crystal  symmetry  system  method  average volume per atom [Å³ per atom]
Sr₃ZrTi₂O₉  P4/mmm  -1% biaxial strain in the (110) plane  DFT-PBEsol  12.5